formula; space group; theory; result
TiGeF6; P1; HSE06; "computed smallest direct band-gap energy Eg,dir 4.77 eV; computed Eg (with SOC) 4.76 eV"
YPaSb2; P4/nmm; r2SCAN; formation energy from the elements -1.0 eV atom⁻¹